* Ti at the (10-11)[1-210] symmetric tilt grain boundary in hcp Ru, solute in place of Ru, solute density per area 7.6 nm⁻²: PBEsol + Landauer transport (remark: the same calculation in r2SCAN missed its lab check on pure metals' clean boundaries; may not be converged) impurity-induced excess boundary resistance (resistance × area) 0.459 fΩ m², AR 0.743 fΩ m², mean electron reflectance 54.6 %, G/A (Landauer) 0.7346 ×10¹⁵ S/m²
* O at the asymmetric 33.6° grain boundary (-2 -13 5)/(-3 -3 2) (Σ33) in bcc Mo, lowest-energy configuration from the search, coverage 5.73 nm⁻²: r2SCAN + Landauer transport (remark: this method missed its lab check on pure metals' clean boundaries; a lower structure may exist) impurity-induced excess boundary resistance (resistance × area) 0.302 fΩ m², AR 1.14 fΩ m², mean reflection coefficient for electrons arriving from the (-2 -13 5) grain 58.4 %, mean reflection coefficient for electrons arriving from the (-3 -3 2) grain 57.8 %, G/A (Landauer) 0.5092 ×10¹⁵ S/m²